Simulation summary

According to r2SCAN+rVV10, cubic Cd3Cl2Te2 [I2_13, #199] has a calculated VBM–CBM gap of 2.14 eV. At the DFT-r2SCAN level, monoclinic N2NdPaSe [P2/m, #10] (remark: 4f moments left out) shows a net magnetization of 0.00 μB per atom.